Computed values

| Formula | System | Method | Remark | Result |
|---|---|---|---|---|
| a-InGaZnO4 model prepared by cooling at 270 K/ps | O atom (neighbours Ga at 1.86 Å (which has 4 O), Zn at 2.05 Å (4 O), In at 2.18 Å (6 O), In at 2.36 Å (6 O); 2.58 Å from the defect) at an O vacancy (charge 0; the missing O was bonded to 1 In, 2 Ga and 1 Zn; nearest metals In at 1.2 Å, Ga at 1.7 Å, Ga at 2.3 Å, Zn at 2.6 Å and In at 3.6 Å) | LAK ΔSCF on r²SCAN geometries | not checked against measurements; a learned potential made the glass | O 1s core-level shift (CLS) from the mean O binding energy in the pristine film 0.48 eV |
| clean NiAl(110) slab | Cl atom (in Cl3Si; bonded to Si; one of 2 alike) of reacted SiCl4 (split into Cl3Si (on Al and Ni) and Cl (on Al and Ni)), surface concentration Γ = 1.08 nm⁻² | PBEsol ΔSCF on r²SCAN+rVV10 geometries | its lab check passed, but had no case like this; other products may be lower | Cl 2p3/2 core-level binding energy (CLBE, Fermi-level reference, aligned to one measured peak) 199.11 eV |
| zinc-blende AlAs | Cr dopant on an Al site | r²SCAN with HSE06 band edges | this method missed its lab check | most positive stable charge 1 e; lowest stable charge state -1 e |
| Pt(MeCp)Me3 adsorbed on Si0.5Ge0.5(100)-(2×1), with one Cl on each dimer atom | intact molecule, surface coverage 0.82 nm^-2 | r²SCAN+rVV10 | one random arrangement of the alloy | sum of the net atomic Bader charges over the adsorbate 0.02 e; shift in the local vacuum level above the surface upon adsorption -0.10 eV |
| HOCl + SiH(OSiH3)3 → HCl + Si(OH)(OSiH3)3 (in water) | 1 M undissociated species in pure water, implicit solvent only | DLPNO-CCSD(T)/CBS//B3LYP-D4 plus ωB97M-V/SMD solvation | checked against only a few measurements | free energy of reaction ΔG_r (T = 25 °C) -364.1 kJ mol⁻¹ |
| tetragonal (P42/nmc) Hf0.5Zr0.5O2 with Al on 6.25% of the cation sites, Si on 3.12% of the cation sites and compensating vacancies on 1.56% of the O sites | stress-free, one quasi-random Zr15Hf14Al2SiO63 cell | PBEsol | the same calculation in r2SCAN+rVV10 missed its lab check; the tetragonal cell is distorted, and is tetragonal only on average | mean static dielectric constant at fixed strain 33.0; smallest principal component of the clamped static dielectric tensor 20.4; intermediate principal component of the static permittivity tensor (clamped) 35.9; highest principal component of the static clamped-strain permittivity 42.7 |
| CH2N adsorbed on Si/Ti-terminated C54-TiSi2(131) (axes a < b < c) | - | RPBE//rev-vdW-DF2 | the same calculation in rev-vdW-DF2 missed its lab check | formation energy taking CH4(g), NH3(g) and H2(g) as reference states 0.97 eV |
| β-Si3N4(0001) (NH2: 6.0 nm⁻², NH: 6.0 nm⁻²) | etch step (*N)2(*NH)SiF + HCl(g) + NH3(g) → (*N)2SiClF···*NH2 + NH3(g) (HCl adding across the Si-N back bond (to *NH), with NH3 as the proton's relay), 1.50 nm² supercell | RPBE//r²SCAN+rVV10 | r2SCAN+rVV10 missed its lab check on barriers; a higher saddle may lie on the way; the saddle covers only a later part of the step | activation energy barrier with the start of the path taken as zero 2.96 eV; barrier height relative to the separated reactants 2.41 eV |